First-principles data

Compound	Space group	Functional	Result
ZrTa3Al2	Fmm2	PET-OMat-S (machine-learned potential)	polycrystalline shear modulus in the Voigt-Reuss-Hill approximation 59.27 GPa; Young's modulus E in the Hill approximation 157.0 GPa; Poisson's ratio νH in the Hill approximation 0.324; longitudinal sound velocity vl (polycrystalline) 4.666 km/s; vt (polycrystal) 2.380 km/s; Debye temperature derived from elastic moduli 301.8 K
ordered HfS₁.₂₅Te₀.₇₅	P3m1, trigonal	HSE06	mean density of states in a window of roughly ±0.4 eV centred on EF 0.179 states/eV per atom